Within r²SCAN, beta-NaFeO2-type zinc germanium nitride (+2.25% [100] uniaxial strain, lateral dimensions fixed) is found to have a mh* (harmonic average over directions) of 0.471 m0, an E_strain of 5.628 meV per atom and an axial stress under uniaxial loading (tensile positive) of 7.258 GPa.
Sn2SeTe (space group P4/mmm) (on the lattice of Ge2SeTe) was studied in HSE, where its calculated bandgap energy equals 0.0 eV.
rhombohedral ordered Hg₀.₄Cd₀.₆Te (space group R3m) ((11-20) in-plane biaxial strain of -1%) was studied in HSE, where its calculated direct band gap equals 0.684 eV, its E_strain equals 1.706 meV per atom and its average in-plane normal stress (+ tensile, − compressive) equals -0.696 GPa.
Measurements on Hf2Si (I4/mcm) find a formation enthalpy of -190 kJ/mol (298 K). Within HSE, Hf2Si (space group P-62m) is found to have an enthalpy of formation of -0.7 eV per atom.